the second intermediate in the aqueous cleavage of the Al-P bond of Al(OH)2(H2O)-PH2 (a cluster model of AlP) by HF (3 further explicit waters, etchant at 1 mol/L, a path on which the metal first binds the new group; at this point: with the bond whole and a new group other than water on the metal) was studied in ωB97M-V/SMD//B3LYP-D4, where its Al–P(leaving group) Wiberg bond index equals 0.34, its intrinsic atomic orbital partial charge on the central aluminum atom equals 1.46 e, its partial charge on the leaving phosphorus from intrinsic atomic orbital analysis equals 0.18 e and its Wiberg index of the Al–F bond just formed equals 0.48.

Within ωB97M-V/SMD//B3LYP-D4, TS1 for aqueous H2O2 oxidation of the Al-P bond in the AlP cluster AlCl2(H2O)-PH2 (3 further explicit waters, etchant at 1 mol/L, multistep oxidation; at this point: 3 H transfers) is found to have an Al–P(leaving group) Wiberg bond index of 0.61, an intrinsic atomic orbital partial charge on the central aluminum atom of 1.05 e and a partial charge on the leaving phosphorus from intrinsic atomic orbital analysis of -0.05 e.